Calculated properties

Formula & Space group & Case & Theory & Remark & Result \\
\hline
fluorinated wurtzite-phase ZnO(10-10) carrying 11.9 F/nm² & - & O atom (bonded to H and C; donating an H bond to F) of intact adsorbed HCOOH, adsorbate coverage of 0.75 per nm² & r2SCAN on r2SCAN+rVV10 geometries & the surface is metastable, as it has a lower form; at best metastable, as a reacted form is lower & ground-state q_Bader(O) -1.24 e; atoms-in-molecules (AIM) charge on O with the core vacancy present and its charge counted -0.72 e; adsorbate's uptake of Bader electrons in response to core ionisation (overstates the charge transfer) 0.16 \\
HfZrO4 & Pc & La on Zr's site next to a vacancy of O, polar orthorhombic phase, Hf and Zr in alternate (001) planes, charge +1, on the O site with 2 Zr at 2.04 to 2.16 Å and 1 Hf at 2.13 Å & DFT (r2SCAN) & - & Q_O (Bader, single atom at r = 3.7 Å from the defect centre) -1.35 e; average partial charge from Bader analysis of 2 oxygen atoms 4.8 Å away from the defect center -1.33 e; Q_O (Bader, single atom at r = 4.9 Å from the defect centre) -1.32 e; Q_Hf (Bader, single atom at r = 5.3 Å from the defect centre) 2.66 e \\
rutile germania & #136 & As atom occupying a Ge lattice site neighboring a Si atom occupying a Ge lattice site, charge -1, atom: O with 1 Si at 1.74 Å, 1 Ge at 1.88 Å and 1 As at 2.05 Å, 1.7 Å from the defect & DFT (r2SCAN) & - & O Bader charge q (ground state) -1.40 e; Δq_Bader(O) relative to the pristine bulk -0.11 e \\
rhombohedral LAO & - & H interstitial neighboring a H interstitial, charge 0, atom: O with 2 Al at 1.91 Å and 4 La at 2.45 to 3.10 Å, 2.1 Å from the defect & DFT (r2SCAN) & - & O Bader charge q (ground state) -1.54 e; Δq_Bader(O) relative to the pristine bulk 0.01 e \\
(0001) face of hexagonal-phase La2O3 after hydroxylation, with OH at an areal density of 10.0 nm⁻² & - & surface O atom (bonded to 2 La, and to Ta of the adsorbate; 0.2 Å below the adsorbate-free surface's top heavy atom) beside the adsorbed product of the step O-Ta(NtBu)(NEt2)2* + H2O → O-Ta(NtBu)(NEt2)(OH)* + HNEt2 (earlier: Ta(NtBu)(NEt2)3 binds at O-H and loses NEt2 as HNEt2), adsorbate coverage of 0.83 per nm² & r2SCAN on r2SCAN+rVV10 geometries & one of several forms of this termination; the surface is metastable, as it has a lower form; the product may have lower forms & ground-state q_Bader(O) -1.26 e \\
clean Pt(111) & - & O atom (in Cl3MoO; bonded to Mo) of the adsorbed product of the step MoOCl4 → MoOCl3* + Cl*, adsorbate coverage of 0.94 per nm² & r2SCAN on r2SCAN+rVV10 geometries & the program warned about the relaxation's electronic state; the product may have lower forms & ground-state q_Bader(O) -0.72 e; atoms-in-molecules (AIM) charge on O with the core vacancy present and its charge counted -0.54 e; adsorbate's uptake of Bader electrons in response to core ionisation (overstates the charge transfer) 0.86 \\
hydroxylated rutile SnO2(110) with surface densities of 4.7 terminal and 4.7 bridging OH per nm² & - & O atom (in HO2; bonded to O, and to Sn of the surface; accepting an H bond from O) of the adsorbed product of the step OH* + H2O2 → OOH* + H2O, adsorbate coverage of 0.78 per nm² & r2SCAN on r2SCAN+rVV10 geometries & the product may have lower forms & ground-state q_Bader(O) -0.61 e; atoms-in-molecules (AIM) charge on O with the core vacancy present and its charge counted -0.30 e; adsorbate's uptake of Bader electrons in response to core ionisation (overstates the charge transfer) 0.36 \\
rutile titania & #136 & F atom occupying an O lattice site neighboring a vacancy on the O sublattice, charge +3, atom: O with 3 Ti at 1.76 to 2.03 Å, 2.8 Å from the defect & DFT (r2SCAN) & - & O Bader charge q (ground state) -1.10 e; Δq_Bader(O) relative to the pristine bulk 0.07 e \\
monoclinic hafnia & - & S atom occupying an O lattice site neighboring a Ta atom occupying a Hf lattice site, +1 charge state, on the oxygen site with 3 hafnium neighbors between 2.04 and 2.14 Å & DFT (r2SCAN) & - & Q_O (Bader, single atom at r = 3.1 Å from the defect centre) -1.31 e; Q_Hf (Bader, single atom at r = 3.3 Å from the defect centre) 2.66 e; Q_Hf (Bader, single atom at r = 3.4 Å from the defect centre) 2.56 e; average partial charge from Bader analysis of 3 oxygen atoms 3.4 Å away from the defect center -1.35 e; average partial charge from Bader analysis of 2 oxygen atoms 3.8 Å away from the defect center -1.29 e; Q_Hf (Bader, single atom at r = 4.3 Å from the defect centre) 2.66 e \\
zircon-type hafnium orthosilicate & - & B atom occupying a Si lattice site neighboring a La atom occupying a Hf lattice site, charge 0, atom: O with 1 O at 1.54 Å, 1 B at 1.58 Å, 1 Hf at 2.21 Å and 1 La at 2.63 Å, 1.6 Å from the defect & DFT (r2SCAN) & - & O Bader charge q (ground state) -0.79 e \\
monoclinic zirconium dioxide & #14 & Ge atom occupying a Zr lattice site neighboring a Sr atom occupying a Zr lattice site, defect charge of -2 & DFT (r2SCAN) & - & Q_O (Bader, single atom at r = 1.0 Å from the defect centre) -1.32 e; Q_O (Bader, single atom at r = 2.1 Å from the defect centre) -1.31 e; Q_O (Bader, single atom at r = 2.3 Å from the defect centre) -1.31 e; Q_O (Bader, single atom at r = 2.6 Å from the defect centre) -1.35 e; Q_Zr (Bader, single atom at r = 2.9 Å from the defect centre) 2.65 e; Q_Zr (Bader, single atom at r = 3.0 Å from the defect centre) 2.66 e \\
amorphous SiO2 with 4.1 OH per nm² & - & surface O atom (bonded to Si, and to Mo of the adsorbate; level with the adsorbate-free surface's top heavy atom) beside the adsorbed product of the step O-H* + O-MoCl4* → (O)2MoCl3* + HCl (earlier: MoCl5 binds at O-H and loses Cl as HCl), coverage 0.69 per nm² & r2SCAN on r2SCAN+rVV10 geometries & one small patch, and a learned potential made the glass; the surface is metastable, as it has a lower form; the product may have lower forms & ground-state q_Bader(O) -1.19 e; atoms-in-molecules (AIM) charge on O with the core vacancy present and its charge counted -0.75 e \\
tetragonal STO & - & Al atom occupying a Ti lattice site neighboring a vacancy on the O sublattice, q = +1, on O with 2×Ti at 1.96 Å and 4×Sr at 2.76 Å & DFT (r2SCAN) & - & Q_O (Bader, single atom at r = 4.7 Å from the defect centre) -1.29 e; Q_O (Bader, single atom at r = 5.0 Å from the defect centre) -1.25 e \\
bare Ge(100), with buckled dimers (p(2×2)) & - & O atom (in C5O5W; bonded to C; 5.1 Å above the adsorbate-free surface's top heavy atom) of reacted W(CO)6 (split into C5O5W (on Ge) and CO (on Ge)), coverage 0.78 per nm² & r2SCAN on r2SCAN+rVV10 geometries & other products may be lower & ground-state q_Bader(O) -1.14 e \\
bare Si(111), with adatoms and rest atoms (2×2) & - & O atom (bonded to H and C) of intact adsorbed acetic acid, adsorbate coverage of 0.65 per nm² & r2SCAN on r2SCAN+rVV10 geometries & the real surface's full reconstruction is left out; at best metastable, as a reacted form is lower; a bond of the surface opens & ground-state q_Bader(O) -1.21 e; atoms-in-molecules (AIM) charge on O with the core vacancy present and its charge counted -0.77 e; adsorbate's uptake of Bader electrons in response to core ionisation (overstates the charge transfer) 0.27 \\
cubic yttria & - & Si atom occupying an Y lattice site neighboring a Zr atom occupying an Y lattice site, 0 charge state, on the yttrium site with 6 oxygen neighbors between 2.25 and 2.33 Å & DFT (r2SCAN) & - & Q_O (Bader, single atom at r = 4.7 Å from the defect centre) -1.46 e; Q_Y (Bader, single atom at r = 4.8 Å from the defect centre) 2.17 e; Q_O (Bader, single atom at r = 4.9 Å from the defect centre) -1.45 e \\
bare β-Ga2O3(010) & - & surface O atom (bonded to H and 2 Ga; 0.1 Å below the adsorbate-free surface's top heavy atom) beside reacted AsH3 (split into AsH2 (on Ga) and H (on O)), coverage 0.73 per nm² & r2SCAN on r2SCAN+rVV10 geometries & the surface is metastable, as it has a lower form; other products may be lower & ground-state q_Bader(O) -1.27 e; atoms-in-molecules (AIM) charge on O with the core vacancy present and its charge counted -0.82 e \\
bare bixbyite In2O3(111) & - & surface O atom (bonded to 2 In, and to Mo of the adsorbate; 0.3 Å above the adsorbate-free surface's top heavy atom) beside intact adsorbed MoF6, coverage 0.56 per nm² & r2SCAN on r2SCAN+rVV10 geometries & partly dissociated, with a bond stretched by over 18%; at best metastable, as a reacted form is lower; a bond of the surface opens & ground-state q_Bader(O) -1.07 e; atoms-in-molecules (AIM) charge on O with the core vacancy present and its charge counted -0.70 e \\
zinc-blende ZnS(110) at 1 ML H2S (one per top Zn), a third of it split into SH and H & - & O atom (in HO2; bonded to O, and to S of the surface) of reacted O3 (split into HO2 (with H from the slab, on S) and HOS (with SH from the slab, on Zn)), adsorbate coverage of 0.82 per nm² & r2SCAN on r2SCAN+rVV10 geometries & the surface is metastable, as it has a lower form; other products may be lower & ground-state q_Bader(O) -0.68 e \\
bare In0.5Ga0.5As(110) & - & O atom (bonded to H and C) of intact adsorbed acetic acid, coverage 0.69 per nm² & r2SCAN on r2SCAN+rVV10 geometries & the alloy is an ordered stand-in & ground-state q_Bader(O) -1.21 e \\
bare, unpassivated (0001) surface of the α polymorph of Al2O3 & - & surface O atom (bonded to 3 Al, and to S of the adsorbate; level with the adsorbate-free surface's top heavy atom) beside intact adsorbed SF4, adsorbate coverage of 0.73 per nm² & r2SCAN on r2SCAN+rVV10 geometries & partly dissociated, with a bond stretched by over 18%; at best metastable, as a reacted form is lower & ground-state q_Bader(O) -1.44 e; atoms-in-molecules (AIM) charge on O with the core vacancy present and its charge counted -0.89 e \\
bare β-Si3N4(10-10) & - & O atom (bonded to O, and to Si of the surface; one of 2 alike) of intact adsorbed O3, coverage 0.76 per nm² & r2SCAN on r2SCAN+rVV10 geometries & a bond of the surface opens & ground-state q_Bader(O) -0.78 e \\
a-Ta2O5 with OH coverage of 4.7 nm⁻² & - & surface O atom (bonded to H and Ta, and to Ti of the adsorbate; donating an H bond to O; 1.1 Å below the adsorbate-free surface's top heavy atom) beside the adsorbed product of the step O-H* + Ti(OiPr)4 → O-Ti(OiPr)3* + iPrOH, adsorbate coverage of 0.79 per nm² & r2SCAN on r2SCAN+rVV10 geometries & one small patch, and a learned potential made the glass; the surface is metastable, as it has a lower form; the product may have lower forms & ground-state q_Bader(O) -1.32 e; atoms-in-molecules (AIM) charge on O with the core vacancy present and its charge counted -0.85 e \\
ZrSiO4 & I41/amd & La on Zr's site next to interstitial H, charge 0 & DFT (r2SCAN) & - & Q_O (Bader, single atom at r = 3.1 Å from the defect centre) -1.50 e; Q_O (Bader, single atom at r = 3.2 Å from the defect centre) -1.49 e; Q_O (Bader, single atom at r = 3.3 Å from the defect centre) -1.50 e; Q_O (Bader, single atom at r = 3.4 Å from the defect centre) -1.49 e; Q_O (Bader, single atom at r = 3.6 Å from the defect centre) -1.49 e; Q_O (Bader, single atom at r = 3.8 Å from the defect centre) -1.50 e \\
bare W(110) & - & O atom (in C11H10Co2O5; bonded to C, and to W of the surface; one of 2 alike) of the adsorbed product of the step CCTBA → CO* + C11H10Co2O5* (CCTBA dissociates at its Co-C bond), coverage 0.88 per nm² & r2SCAN on r2SCAN+rVV10 geometries & the product may have lower forms & ground-state q_Bader(O) -1.14 e; atoms-in-molecules (AIM) charge on O with the core vacancy present and its charge counted -0.76 e; adsorbate's uptake of Bader electrons in response to core ionisation (overstates the charge transfer) 0.90; highest minus lowest initial-state O 1s core-level shift (CLS) among like atoms 0.11 eV \\